Calculated properties

1. CaPd4Bi2 [P42/mnm]: r²SCAN lattice constant a 8.122 Å, lattice constant c 4.401 Å, density 10.11 g/cm³, mean distance to the nearest neighbour 2.823 Å, shortest distance between two atoms 2.744 Å
2. Y3AlO6 [R-3]: r²SCAN computed widest gap near the Fermi level 5.274 eV, computed gap between filled and empty levels 5.274 eV